First-principles data

PBEsol run on low-cristobalite SiO2(101) (single-silanol coverage: 4.9 nm⁻²), band of the Si-O stretch of OH bonded to Si (mixed with the motion of the slab's own bonds; the higher in wavenumber of 2 such; 3 modes per cell) at the reacting site before the step O-Hf(C5H5)2Cl* + H2O → O-Hf(C5H5)2(OH)* + HCl (earlier: HfCp2Cl2 binds at O-H and loses Cl as HCl), 1.6 nm² cell (remark: not checked against measurements; rough, from few k-points) finished: infrared intensity (per cell, summed over both in-plane directions) = 290 km/mol